First-principles data

[RPBE] 6-atom Ru cluster on TiN(111) terminated by a complete NH layer at the positions of the next N layer, lowest-lying isomer found, unreacted with the support (remark: the same calculation in r2SCAN+rVV10 missed its lab check; the intact adatom is only metastable; rests on an intact structure that is metastable against reacting with the surface; an idealized termination): cluster binding energy per atom vs. separated adatoms on the surface (positive = bound) = 1.03 eV, detachment energy of one atom to an isolated adatom = 2.12 eV
[HSE06+D3(BJ)//r²SCAN+rVV10] Cu_4 on clean Ge(100)-p(2×2) with buckled dimers, lowest-lying isomer found, unreacted with the support (remark: the same calculation in r2SCAN+rVV10 missed its lab check; an atom lies within the surface; includes the cost of raising sunken adatoms to the surface): cluster binding energy per atom vs. separated adatoms on the surface (positive = bound) = 0.10 eV
[r²SCAN+rVV10] cluster of 2 Re atoms on the bare RuAl(110) surface, lowest-lying isomer found, unreacted with the support (remark: this method missed its lab check; the program warned about an electronic state; the slab's magnetism may be an artefact): cluster binding energy per atom vs. separated adatoms on the surface (positive = bound) = 0.37 eV, detachment energy of one atom to an isolated adatom = 0.73 eV, energy per metal atom referenced to the bulk phase of the metal = 1.96 eV, E_b = (E_slab + n E_atom − E_cluster/slab)/n = 6.00 eV
[rev-vdW-DF2] adsorbed Bi3 cluster on fully H-capped 4H-SiC(0001) (one Si–H bond per top-layer Si), lowest-lying isomer found, unreacted with the support (remark: the same calculation in r2SCAN+rVV10 missed its lab check; rests on an intact structure that is metastable against reacting with the surface): cluster binding energy per atom vs. separated adatoms on the surface (positive = bound) = 1.70 eV, detachment energy of one atom to an isolated adatom = 2.24 eV
[GGA-PBEsol] Ag(111)-supported Sn3 cluster, lowest-lying isomer found, unreacted with the support (remark: the same calculation in r2SCAN+rVV10 missed its lab check): cluster binding energy per atom vs. separated adatoms on the surface (positive = bound) = 0.51 eV, detachment energy of one atom to an isolated adatom = 0.86 eV
[GGA-PBEsol] Rh_3 cluster on the clean m-ZrO₂(-111) surface, lowest-lying isomer found, unreacted with the support (remark: the same calculation in r2SCAN+rVV10 missed its lab check; rests on an intact structure that is metastable against reacting with the surface): cluster binding energy per atom vs. separated adatoms on the surface (positive = bound) = 0.86 eV, detachment energy of one atom to an isolated adatom = 0.92 eV
[r²SCAN+rVV10] Mo(110)-supported Mg2 cluster, lowest-lying isomer found, unreacted with the support (remark: this method missed its lab check): cluster binding energy per atom vs. separated adatoms on the surface (positive = bound) = 0.04 eV, detachment energy of one atom to an isolated adatom = 0.08 eV, energy per metal atom referenced to the bulk phase of the metal = -0.54 eV, E_b = (E_slab + n E_atom − E_cluster/slab)/n = 2.35 eV
[rev-vdW-DF2] Mn_3 cluster on 1L-MoS₂, lowest-lying isomer found, unreacted with the support (remark: the same calculation in r2SCAN+rVV10 missed its lab check; rests on an intact structure that is metastable against reacting with the surface; its magnetic state differs between methods): cluster binding energy per atom vs. separated adatoms on the surface (positive = bound) = 0.67 eV, detachment energy of one atom to an isolated adatom = 1.28 eV
[rev-vdW-DF2] Ag_3 supported on β-Si₃N₄ (10-10) with 4.5 NH₂ per nm² and 4.5 NH per nm², lowest-lying isomer found, unreacted with the support (remark: the same calculation in r2SCAN+rVV10 missed its lab check): cluster binding energy per atom vs. separated adatoms on the surface (positive = bound) = 1.06 eV, energy per metal atom referenced to the bulk phase of the metal = 1.17 eV, E_b = (E_slab + n E_atom − E_cluster/slab)/n = 1.60 eV
[GGA-PBEsol] Re_3 cluster on 1L-MoTe₂, lowest-lying isomer found, unreacted with the support (remark: the same calculation in r2SCAN+rVV10 missed its lab check; an atom lies within the surface; includes the cost of raising sunken adatoms to the surface; rests on an intact structure that is metastable against reacting with the surface; a cluster changed between flat and heaped in this method; the flat form isn't level): cluster binding energy per atom vs. separated adatoms on the surface (positive = bound) = -0.83 eV, detachment energy of one atom to an isolated adatom = 0.82 eV
[HSE06+D3(BJ)//r²SCAN+rVV10] cluster of 4 Fe atoms on the bare MgO(100) surface, lowest-lying isomer found, unreacted with the support (remark: the same calculation in r2SCAN+rVV10 missed its lab check; a larger cell may hold a lower, longer shape): cluster binding energy per atom vs. separated adatoms on the surface (positive = bound) = 0.43 eV, E_b = (E_slab + n E_atom − E_cluster/slab)/n = 1.87 eV, binding energy relative to separate adsorbed clusters of 2 and 2 atoms (positive if bound) = 2.10 eV
[RPBE] Pt(111)-supported Pd6 cluster, lowest-lying isomer found, unreacted with the support (remark: the same calculation in r2SCAN+rVV10 missed its lab check): cluster binding energy per atom vs. separated adatoms on the surface (positive = bound) = 0.16 eV, detachment energy of one atom to an isolated adatom = 0.27 eV, E_b = (E_slab + n E_atom − E_cluster/slab)/n = 2.84 eV, binding energy relative to separate adsorbed clusters of 4 and 2 atoms (positive if bound) = 0.43 eV, binding energy relative to separate adsorbed clusters of 3 and 3 atoms (positive if bound) = 0.41 eV
[GGA-PBEsol] supported Ta_3 cluster on the θ-TaN(0001) surface with a complete NH layer in the next N positions, lowest-energy configuration found, surface reaction allowed (remark: the same calculation in r2SCAN+rVV10 missed its lab check; it reacts with the surface, and a lower structure may well be missing; an idealized termination): cluster binding energy per atom vs. separated adatoms on the surface (positive = bound) = 0.41 eV, energy per metal atom referenced to the bulk phase of the metal = -0.43 eV
[r²SCAN+rVV10] Bi_4 on clean β-Mo₂N(001), lowest-lying isomer found, unreacted with the support (remark: this method missed its lab check; the slab's magnetism may be an artefact): cluster binding energy per atom vs. separated adatoms on the surface (positive = bound) = -0.44 eV, detachment energy of one atom to an isolated adatom = -0.32 eV, E_b = (E_slab + n E_atom − E_cluster/slab)/n = 3.75 eV, binding energy relative to separate adsorbed clusters of 2 and 2 atoms (positive if bound) = 1.04 eV
[r²SCAN+rVV10] Rh(111)-supported Nb5 cluster, lowest-lying isomer found, unreacted with the support (remark: this method missed its lab check; the program warned about an electronic state; the slab's magnetism may be an artefact): cluster binding energy per atom vs. separated adatoms on the surface (positive = bound) = -0.26 eV, detachment energy of one atom to an isolated adatom = -0.08 eV, energy per metal atom referenced to the bulk phase of the metal = 0.19 eV, E_b = (E_slab + n E_atom − E_cluster/slab)/n = 6.57 eV, binding energy relative to separate adsorbed clusters of 3 and 2 atoms (positive if bound) = -0.11 eV
[r²SCAN+rVV10] Au2/H-Si(111), with one H on every top Si atom, lowest-energy configuration found, surface reaction allowed (remark: this method missed its lab check; it reacts with the surface, and a lower structure may well be missing): cluster binding energy per atom vs. separated adatoms on the surface (positive = bound) = 0.99 eV